Computed values

monoclinic ZrSnSe₄ (C2/m, no. 12), neutral Sn-on-Zr antisite defect, 36-atom cell, from the pure elements by PET-MAD-S 1.6 (machine-learned potential) (remark: doubtful: it includes the strain energy of another functional's geometry) → formation energy 3.50 eV
tetragonal LiSrAlIn₂P₄ (P4̄2m, no. 111) by DFT (PBEsol) → mean electron effective mass 0.09 m_e
monoclinic Hf₃C₂N (C2/m, no. 12) by DFT (PBEsol) → lowest optical phonon at the zone centre (negative if imaginary) 122.3 cm⁻¹
monoclinic Hf₂ZrS₄Te₂ (C2/m, no. 12), 2D sheet, 2 layers by revPBE → ionization energy 5.43 eV